With r2SCAN+rVV10, we obtain for Ba-doped monoclinic HfO2 (P21/c) with Ba on 6.25% of cation sites and charge-compensating vacancies on 3.12% of O sites (polar-phase (111) in-plane lattice, ε_∥ = -2%, this phase in its lowest-energy epitaxial orientation, single quasirandom Hf30Ba2O62 supercell) (remark: the monoclinic phase is strongly distorted) a mean Bader charge on Ba atoms of 1.54 e, a mean Bader charge on Hf atoms of 2.71 e and a mean Bader charge on O atoms of -1.36 e.